crystal  space group  theory  result
Ru2O2F3  C2/c  DFT-r2SCAN  n-type DOS effective mass 5.4 m0; conduction band effective density of states N_c at 300 K 3.2e+20 cm^-3; separation between the lowest conduction band and the next one of the same spin 0.00 eV; hole effective mass 1.6 m0; effective hole mass for density of states calculations 3.4 m0; N_v at 300 K 1.6e+20 cm^-3
C3H6Cl4CuN2O  P21/c  r2SCAN+rVV10  n-type DOS effective mass 21 m0; conduction band effective density of states N_c at 300 K 2.4e+21 cm^-3; separation between the lowest conduction band and the next one of the same spin 0.00 eV; hole effective mass 3.3 m0; effective hole mass for density of states calculations 5.9 m0; N_v at 300 K 3.6e+20 cm^-3
Rb4PoO  Cmcm  r2SCAN+rVV10  n-type DOS effective mass 0.27 m0; conduction band effective density of states N_c at 300 K 3.6e+18 cm^-3; energy offset of the second conduction band from the first 1.07 eV; hole effective mass 9.1 m0; effective hole mass for density of states calculations 6.6 m0; N_v at 300 K 4.3e+20 cm^-3
MnV(PO4)2  P21/m  r2SCAN+U  n-type DOS effective mass 3.6 m0; conduction band effective density of states N_c at 300 K 1.7e+20 cm^-3; separation between the lowest conduction band and the next one of the same spin 0.03 eV; energy of the opposite-spin conduction band minimum above the CBM 1.08 eV; hole effective mass 2.5 m0; effective hole mass for density of states calculations 3.2 m0
CsNpOsO6  Imma  DFT-r2SCAN  n-type DOS effective mass 4.4 m0; conduction band effective density of states N_c at 300 K 2.3e+20 cm^-3; separation between the lowest conduction band and the next one of the same spin 0.21 eV; hole effective mass 0.83 m0; effective hole mass for density of states calculations 3.5 m0; N_v at 300 K 1.7e+20 cm^-3
Li4(BH4)(NH2)3  I213  DFT-r2SCAN  n-type DOS effective mass 0.63 m0; conduction band effective density of states N_c at 300 K 1.2e+19 cm^-3; energy offset of the second conduction band from the first 1.28 eV; hole effective mass 13 m0; effective hole mass for density of states calculations 12 m0; N_v at 300 K 1e+21 cm^-3
CsAgCl4  C2/c  r2SCAN+rVV10  n-type DOS effective mass 7.3 m0; conduction band effective density of states N_c at 300 K 4.9e+20 cm^-3; energy offset of the second conduction band from the first 0.03 eV; hole effective mass 6.0 m0; effective hole mass for density of states calculations 8.1 m0; N_v at 300 K 5.8e+20 cm^-3
Rb3PO4  Pnma  DFT-r2SCAN  n-type DOS effective mass 0.52 m0; conduction band effective density of states N_c at 300 K 9.4e+18 cm^-3; energy offset of the second conduction band from the first 0.76 eV; hole effective mass 18 m0; effective hole mass for density of states calculations 18 m0; N_v at 300 K 2e+21 cm^-3
LaGe3N5  P2_12_12_1  DFT-r2SCAN  n-type DOS effective mass 0.31 m0; conduction band effective density of states N_c at 300 K 4.3e+18 cm^-3; energy offset of the second conduction band from the first 0.72 eV; hole effective mass 1.9 m0; effective hole mass for density of states calculations 1.8 m0; N_v at 300 K 6.2e+19 cm^-3
Dy3Cu3Sb4  I-43d  DFT-r2SCAN  n-type DOS effective mass 0.41 m0; conduction band effective density of states N_c at 300 K 6.5e+18 cm^-3; energy offset of the second conduction band from the first 0.00 eV; hole effective mass 0.89 m0; effective hole mass for density of states calculations 4.0 m0; N_v at 300 K 2e+20 cm^-3
verbeekite (PdSe2)  -  DFT-r2SCAN  n-type DOS effective mass 1.2 m0; conduction band effective density of states N_c at 300 K 3.1e+19 cm^-3; energy offset of the second conduction band from the first 0.59 eV; hole effective mass 0.62 m0; effective hole mass for density of states calculations 1.5 m0; N_v at 300 K 4.6e+19 cm^-3
Ba2AgCuS2F2  P-4m2  DFT-r2SCAN  n-type DOS effective mass 0.41 m0; conduction band effective density of states N_c at 300 K 6.7e+18 cm^-3; energy offset of the second conduction band from the first 0.58 eV; hole effective mass 1.4 m0; effective hole mass for density of states calculations 4.2 m0; N_v at 300 K 2.2e+20 cm^-3